Computed values

We ran LDA on Pb$_{2}$OS (space group R$\bar{3}$m) and found that its DOS within ~0.2 eV of E$_{F}$ is 0.024 states/eV per atom. We ran PBEsol on ZrTiGe$_{2}$Si$_{2}$ (space group C2) ((001) plane strained biaxially by +2%) and found that its V/N is 16.4 Å³/atom. We ran PBE+D4 on LiPF$_{6}$ (space group R$\bar{3}$) ((0001) plane strained biaxially by +1%) and found that its CBM effective mass is 0.87 m0. When Pd$_{2}$NiPtGe$_{4}$ (space group Pm) ((100) plane strained biaxially by -3%) is calculated with PBEsol, the V/N is 14.9 Å³/atom.